CaCuN (space group P4_2/mmc, #131) was studied in DFT (r2SCAN), where its calculated density equals 4.30 g/cm^3, its decomposition energy (negative if stable) equals -62 meV per atom and its cohesive energy of the solid equals 4.25 eV atom⁻¹. Within r²SCAN+U, CuNiVO4 (space group Imma, #74) is found to have a mean atomic volume of 10.3 Å³ per atom. Within r²SCANh, TlAg16Ga7B8O32 (space group I-4) is found to have a calculated VBM–CBM gap of 1.24 eV. the Ti2TaNbRe2Au2(001) surface (space group Pmma, #51) was studied in DFT (r2SCAN), where its ΔE_ads of undissociated H2O at the r²SCAN level equals -0.30 eV. Within DFT (r2SCAN), PrCoSi (space group P4/nmm) is found to have a shear modulus of 39 GPa and a Young's modulus (Y) of 97 GPa. Within DFT (r2SCAN), InTe (space group P63/mmc) is found to have a magnetic moment per atom of 0.00 Bohr magnetons per atom. Within r²SCAN+rVV10, Sn5O8 (space group P2_1/c, #14) is found to have a calculated VBM–CBM gap of 0.97 eV. the CuZn2CoS4(111) surface (space group I-42m, #121) was studied in DFT (r2SCAN), where its surface energy γ equals 0.70 J/m^2. Within r²SCAN+rVV10, Ge2TeSe (space group R3m, #160) is found to have a formation energy per atom of -0.14 eV atom⁻¹. Na2ThMoO6 (space group Cmc2_1, #36) was studied in hybrid DFT (HSE06), where its calculated E_g^dir equals 4.38 eV. Within r²SCAN+rVV10, LuGaAs2 (space group P3m1, #156) is found to have a magnetic moment per atom of 0.00 Bohr magnetons per atom. Measurements on AgInSe2 (I-42d) find a formation enthalpy of -241.8 kJ/mol. Within r²SCANh, chalcopyrite silver indium selenide is found to have a formation energy per atom of -0.58 eV atom⁻¹. Within DFT (r2SCAN), the (01-1) surface of Zn8Ga4NbSb3N16 (space group P1) is found to have a surface energy γ of 1.37 J/m^2. Within DFT (r2SCAN), Ni2PtSi6 (space group C2/c) is found to have a magnetic moment per atom of 0.00 Bohr magnetons per atom. LiMn31Si8B12 (space group Pm) was studied in DFT (r2SCAN), where its K_0 equals 145 GPa. Within r²SCAN+rVV10, the Fr2SrF4(110) surface (space group Pbam, #55) is found to have a surface energy γ of 0.30 J/m^2.